DFT results

Compound & Space group & Theory & Electron mean free path λ at 300 K (r2SCAN) [nm] \\
\hline
WGeSi & P4/nmm & phonons alone in r2SCAN, at 300 K & 36.4 \\